Calculated properties

With DFT-r2SCAN, we obtain for Ca$_{2}$TiTaO$_{6}$ (P2$_{1}$/m) a magnetic moment per atom of 0.00 μB per atom.

Calculations on Li$_{2}$MgSiS$_{4}$ (Pmn2$_{1}$) with PBE0 yield a magnetic moment per atom of 0.00 μB per atom.

With vdW-DF-cx, we obtain for Bi2Al2Te5 (P-3m1) a magnetic moment per atom of 0.00 μB per atom.

Calculations on Janus SnSeS with r2SCAN+rVV10 yield a magnetic moment per atom of 0.00 μB per atom.

With r2SCAN+rVV10, we obtain for NdTiBi3 (Pbcm) (remark: 4f moments left out) a magnetic moment per atom of 0.00 μB per atom.

With DFT-r2SCAN, we obtain for strontium disulfide (I4/mcm) a magnetic moment per atom of 0.00 μB per atom.

Calculations on Li$_{2}$HfWO$_{6}$ (R3) with DFT-r2SCAN yield a magnetic moment per atom of 0.00 μB per atom.

Calculations on Y$_{2}$GeP (Cmcm) with DFT-r2SCAN yield a magnetic moment per atom of 0.00 μB per atom.